{"compound": "CGePb₂", "space_group": "Cm, #8", "method": "PBEsol", "formation energy from the elements [eV/atom]": 0.9}